DFT results

Calculations on Ag₅AuO₄ [C2/m, monoclinic] with r2SCAN meta-GGA yield a ρ_calc of 8.029 g/cm^3, an average distance from each atom to its closest neighbor of 2.020 Å, an a-axis length of 9.482 Å, a b-axis length of 6.441 Å, a lattice parameter c of 6.137 Å and a conventional-cell β of 118.0 °.
With r2SCAN meta-GGA, we obtain for Al₃IrTa₂ [P6₃/mmc, hexagonal] a ρ_calc of 11.52 g/cm^3, an average distance from each atom to its closest neighbor of 2.629 Å, an a-axis length of 5.132 Å, a lattice parameter c of 8.029 Å and an Ir–neighbour distance averaged over the 6 closest atoms of 2.511 Å.
Calculations on BiNbTi₅Zr [Amm2, orthorhombic] with r2SCAN meta-GGA yield a ρ_calc of 6.994 g/cm^3, an average distance from each atom to its closest neighbor of 2.786 Å, an a-axis length of 4.552 Å, a b-axis length of 6.916 Å, a lattice parameter c of 9.540 Å and a Ti–neighbour distance averaged over the 10 closest atoms of 2.942 Å.
With r2SCAN meta-GGA, we obtain for Ni₂PdPtSi₄ [Pm, monoclinic] a ρ_calc of 8.195 g/cm^3, an average distance from each atom to its closest neighbor of 2.329 Å, an a-axis length of 5.338 Å, a b-axis length of 3.445 Å, a lattice parameter c of 5.854 Å and a conventional-cell β of 90.40 °.